Calculated properties

nitrogen incorporated in place of oxygen in an amorphous InGaZnO4 network quenched at 3 kelvin per picosecond, O site, defect-free cell: d(O–Ga) = 1.88 Å, d(O–Zn) = 2.02, 2.10 Å, d(O–In) = 2.29 Å
functional: HISS
remark: a learned potential made the glass; not checked against measurements, and a related check on crystals missed; a single hole may be bound too weakly; one site in one model; includes a lasting rearrangement of the glass
effective U parameter (correlation energy): -0.48 eV

an interstitial O2 molecule in amorphous In2O3, at a site beside a void where it rests at charge 0 as a triplet O2 molecule, with O bonded to no metal, and O bonded to no metal
functional: DD-PBE0
remark: a learned potential made the glass; not checked against measurements, and a related check on crystals missed; one site in one model
effective U parameter (correlation energy): 0.44 eV